At the LAK level, N on O's site in a stack of monoclinic HfO2(010) between TiN(001) electrodes (2.1 Å from the electrode's outer plane at interface 1, at a site bonded to 3 Hf + 1 Ti, 9.4×10¹³ per cm²) (remark: one site in one model; includes another atom's leaving its site) shows a number of Bader electrons that the electrode gains from the defect of -0.39 and a Bader charge of the N atom of -1.62 e.
According to GGA-PBEsol, oxygen vacancy in a metal-insulator-metal structure with amorphous HfO$_{2}$ and Ru(0001) electrodes (interface 1, 2.2 Å from the electrode's outermost plane, site bonded to 3 Hf and 1 Ru, 10.5×10¹³ /cm²) (remark: one site in one model) has a number of Bader electrons that the electrode gains from the defect of 0.88.
According to LAK, Cl on O's site in a stack of monoclinic ZrO$_{2}$(010) between TiN(001) electrodes with 5.5 more O per nm² (interface 1, 2.1 Å from the electrode's outermost plane, site bonded to 1 Ti and 2 Zr, 9.2×10¹³ /cm²) (remark: one site in one model) has a number of Bader electrons that the electrode gains from the defect of 0.38 and a Bader charge of the Cl atom of -0.71 e.
According to GGA-PBEsol, Ta on Al's site in a stack of amorphous Al2O3 between TaN(001) electrodes with 4.8 more O per nm² (2.4 Å from the electrode's outer plane at interface 1, at a site bonded to 4 O, 8.0×10¹³ per cm²) (remark: one site in one model) has a number of Bader electrons that the electrode gains from the defect of 0.87 and a Bader charge of the Ta atom of 2.78 e.
At the LAK level, interstitial B atom in a symmetric Mo(110)/amorphous Al$_{2}$O$_{3}$/Mo(110) structure (1.6 angstrom from the electrode's outer atomic plane at interface no. 1, 8.9×10¹³ per square centimetre) (remark: one site in one model; unstable Bader basins) shows a number of Bader electrons that the electrode gains from the defect of -0.93 and a Bader charge of the B atom of -2.32 e.
According to HSE, N replacing O in the TaN(001) / a-HfO$_{2}$ / TaN(001) stack (in amorphous HfO$_{2}$, 8.2 Å from the outermost electrode layer at interface 1, site with 3 Hf nearest neighbours, areal density 8.0×10¹³ cm⁻²) (remark: one site in one model) has a number of Bader electrons that the electrode gains from the defect of -0.03, a length of the N atom's shortest bond, to Hf of 1.96 Å and a Bader charge of the N atom of -1.69 e.
According to GGA-PBEsol, V_O in a TiN(001)/a-Al$_{2}$O$_{3}$/TiN(001) stack (interface 2, 2.0 Å from the electrode's outermost plane, site bonded to 2 Al and 1 Ti, 8.6×10¹³ /cm²) (remark: one site in one model) has a number of Bader electrons that the electrode gains from the defect of 0.41.
According to GGA-PBEsol, an O vacancy in a stack of amorphous HfO2 and amorphous SiO2 between TiN(001) electrodes with 1.7 more O per nm² (2.0 Å from the outermost electrode plane at interface 2 (with a-SiO$_{2}$), site bonded to 1 Si and 1 Ti, 8.6×10¹³ cm⁻²) (remark: one site in one model) has a number of Bader electrons that the electrode gains from the defect of 0.23.
At the r²SCAN level, an O vacancy in a stack of amorphous HfO2 between Ti3AlC(001) electrodes (7.4 Å from the electrode's outer plane at interface 2, in the amorphous HfO2, at a site bonded to 3 Hf, 7.2×10¹³ per cm²) (remark: one site in one model) shows a number of Bader electrons that the electrode gains from the defect of -0.01 and a shortest distance across the vacancy, Hf-Hf of 3.13 Å.
According to LAK, H_i in a supercell of a-SiO$_{2}$ between TaN(001) electrode slabs with an added 4.0 O per nm² (1.6 angstrom from the electrode's outer atomic plane at interface no. 1, 8.0×10¹³ per square centimetre) (remark: one site in one model) has a number of Bader electrons that the electrode gains from the defect of -0.36 and a Bader charge of the H atom of -0.49 e.
According to r²SCAN, the O vacancy in W(110)/m-HfO$_{2}$(010)/W(110) (interface 2, 1.3 Å from the electrode's outermost plane, site bonded to 1 Hf and 3 W, 9.4×10¹³ /cm²) (remark: one site in one model) has a number of Bader electrons that the electrode gains from the defect of 0.96 and a shortest distance across the vacancy, W-W of 2.71 Å.
According to HSE, oxygen vacancy in TiN(001)/amorphous Ta$_{2}$O$_{5}$/TiN(001) capacitor stack with 5.2 nm⁻² of additional oxygen (in amorphous Ta$_{2}$O$_{5}$, 4.4 Å from the outermost electrode layer at interface 1, site with 2 Ta nearest neighbours, areal density 8.6×10¹³ cm⁻²) (remark: one site in one model; includes another atom's leaving its site) has a number of Bader electrons that the electrode gains from the defect of 0.83 and a shortest distance across the vacancy, Ta-Ta of 5.82 Å.
At the r²SCAN level, substitutional Al at the Si site in an amorphous SiO$_{2}$ stack between Ru(0001) electrodes with 1.1 extra O/nm² (in amorphous SiO$_{2}$, 5.0 Å from the outermost electrode layer at interface 1, site with 4 O nearest neighbours, areal density 10.5×10¹³ cm⁻²) (remark: one site in one model; includes another atom's leaving its site) shows a number of Bader electrons that the electrode gains from the defect of -0.64, a Bader charge of the Al atom of 2.58 e and a length of the Al atom's shortest bond, to O of 1.68 Å.
At the r²SCAN level, an O vacancy in a stack of orthorhombic Hf0.5Zr0.5O2 between TiN(111) electrodes with 5.6 more O per nm² (8.9 Å from the electrode's outer plane at interface 1, in the orthorhombic Hf0.5Zr0.5O2, at a site bonded to 2 Hf + 2 Zr, 6.3×10¹³ per cm²) (remark: one site in one model) shows a number of Bader electrons that the electrode gains from the defect of 0.01 and a shortest distance across the vacancy, Hf-Zr of 3.37 Å.
At the LAK level, interstitial H in a metal/insulator/metal stack of amorphous Al$_{2}$O$_{3}$ between W(110) electrodes, with 6.2 more O per nm² (8.6 Å from the outer electrode plane, interface 1, amorphous Al$_{2}$O$_{3}$ region, 8.8×10¹³ per cm²) (remark: one site in one model; unstable Bader basins) shows a number of Bader electrons that the electrode gains from the defect of -0.50 and a Bader charge of the H atom of -0.78 e.
According to HSE, Hf-site Si in an o-phase Hf$_{0.5}$Zr$_{0.5}$O$_{2}$ capacitor with W(001) top and bottom electrodes (1.0 Å from the electrode's outer plane at interface 1, at a site bonded to 6 O, 7.5×10¹³ per cm²) (remark: one site in one model; the defect moves or rebonds away from this site) has a number of Bader electrons that the electrode gains from the defect of -2.03 and a Bader charge of the Si atom of -0.70 e.
According to LAK, Mg on Si's site in a stack of amorphous SiO2 between Mo(110) electrodes with 1.8 more O per nm² (3.2 Å from the electrode's outer plane at interface 1, in the amorphous SiO2, at a site bonded to 4 O, 8.9×10¹³ per cm²) (remark: one site in one model; includes another atom's leaving its site) has a number of Bader electrons that the electrode gains from the defect of -1.24 and a Bader charge of the Mg atom of 1.76 e.
At the GGA-PBEsol level, interstitial H in a stack of monoclinic HfO2(001) between TaC(001) electrodes (1.9 Å from the electrode's outer plane at interface 1, 7.5×10¹³ per cm²) (remark: one site in one model) shows a number of Bader electrons that the electrode gains from the defect of -0.40 and a Bader charge of the H atom of -0.52 e.
At the LAK level, Mo on Hf's site in a stack of monoclinic HfO2(010) between Mo(110) electrodes with 5.6 more O per nm² (within the monoclinic HfO$_{2}$ layer, d = 3.2 Å from the electrode's outermost plane, interface 1, 7 O neighbours, 9.4×10¹³ cm^-2) (remark: one site in one model) shows a number of Bader electrons that the electrode gains from the defect of 0.01 and a Bader charge of the Mo atom of 2.37 e.
At the GGA-PBEsol level, F_i in an m-HfO$_{2}$(010) stack with Pt(111) electrodes on both sides (1.9 angstrom from the electrode's outer atomic plane at interface no. 1, 9.4×10¹³ per square centimetre) (remark: one site in one model) shows a number of Bader electrons that the electrode gains from the defect of -0.53 and a Bader charge of the F atom of -0.74 e.
According to LAK, interstitial O in a stack of amorphous Al2O3 between Pt(111) electrodes (1.2 Å from the electrode's outer plane at interface 1, 9.9×10¹³ per cm²) (remark: one site in one model; run without spin) has a number of Bader electrons that the electrode gains from the defect of -1.06 and a Bader charge of the O atom of -1.13 e.